| Compound | Symmetry | Case | Method | Result |
|---|---|---|---|---|
| La<sub>2</sub>YLuO<sub>6</sub> | P3m1 | under uniaxial strain of +1% in the [11-20] direction | revPBE | theoretical direct band gap 3.564 eV |
| TiCu | P-6m2 | - | SevenNet-l3i5 (machine-learned potential) | elastic stiffness c11 95.30 GPa; elastic stiffness c12 118.2 GPa; elastic stiffness c13 91.31 GPa; elastic stiffness c33 162.0 GPa; elastic stiffness c44 34.66 GPa |